With r²SCAN, we obtain for Th6RuSb2 (space group P-62m) a net spin moment of 0.00 μB per atom.
Calculations on Sr3Lu(BO3)3 (space group R-3) with HSE yield a net spin moment of 0.00 μB per atom.
With HSEsol, we obtain for monoclinic K3BiCl6 (space group P21/c) a net spin moment of 0.00 μB per atom.
Calculations on PtTi14As7Te14 (space group R-3) with r²SCAN yield a net spin moment of 0.00 μB per atom.
With r²SCAN, we obtain for tetragonal Sr4Ni3O10 (space group I4/mmm) a net spin moment of 0.00 μB per atom.
With r2SCAN+rVV10, we obtain for trigonal Mg20Sb13 (space group P-3) a net spin moment of 0.00 μB per atom.
With r²SCAN, we obtain for rhombohedral Cu4Zr6N6Se5 (space group R-3m) a net spin moment of 0.00 μB per atom.
Calculations on tetragonal BaY2AlO4N (space group I4/mcm) with PBE0 yield a net spin moment of 0.00 μB per atom.